Crystal & Case & Method & Remark & Result \\
\hline
Ag in place of one Ni atom 1.6 Å below the Ni/Si-terminated NiSi(010) surface & axes b < a < c & BEEF-vdW on rescaled rev-vdW-DF2 geometries & the same calculation in rev-vdW-DF2 missed its lab check on pure metals; metastable, as the impurity lies lower away from the site & reaction energy for substituting Ag for Ni, consuming solid Ag and forming ferromagnetic solid Ni 2.39 eV; ΔE_seg (this site minus the equivalent site at 5.0 Å depth) -0.11 eV \\
reaction Mo(CH2CHCH2)Cp(CO)2* → MoCp(CO)2* + CH2CHCH2* on Mo(110) precovered with 4.6 NH per nm² & 1.75 nm² cell & optB88-vdW//rev-vdW-DF2 & the same calculation in rev-vdW-DF2 missed its lab check on clean surfaces' barriers; the barrier may be too high, as the path starts above the reactants' lowest state; the saddle has no imaginary mode on a rigid slab; the clean surface's value is doubtful & difference in gas-referenced transition-state energy between the covered and clean surfaces (covered − clean) 0.71 eV \\